Simulation summary

DFT (r2SCAN) predicts that NOClF2 in Pm has a net spin moment of 0.00 Bohr magnetons per atom.